| Formula | Space group | System | Theory | Remark | Result |
|---|---|---|---|---|---|
| Ag5Cu | P-3m1, trigonal | Li replacing Cu, site fraction 1/4 | r2SCAN+rVV10 | - | ΔE_sub -0.6 eV |
| C6Ti5Zr | P-3m1, trigonal | B replacing C (site 1 of 3), site fraction 1/24 | LDA | - | near-Fermi-level density of states (DOS, window half-width ≈ 0.4 eV) 0.176 states/eV per atom |
| CaLaPt4In2 | P-6m2 | (11-20) surface, 4.6 Å film | PBEsol | - | work function 3.6 eV |
| Ag4Cu | P4/mmm, tetragonal | - | r2SCAN+D3(BJ) | - | near-Fermi-level density of states (DOS, window half-width ≈ 0.2 eV) 0.268 states/eV per atom |
| Al4Pd5Ta | P4/mmm, tetragonal | (110) surface plane, slab thickness = 6.3 Å | HSE06 | - | work function 4.7 eV |
| S3Se2Te3Zr4 | Cm, monoclinic | - | r2SCAN+D3(BJ) | - | avg. distance from Te to its 3 NNs 2.905 angstrom; avg. distance from S to its 3 NNs 2.570 angstrom |
| LaMg2Pt2 | I4/mmm, tetragonal | (100) surface plane, slab thickness = 10.2 Å | LDA | doubtful: it includes the strain energy of another functional's geometry | surface formation energy 1.2 J/m² |
| NbMo2Al8 | C2/m | - | SevenNet-0 (machine-learned potential) | - | cell volume per atom 16 Å³/atom |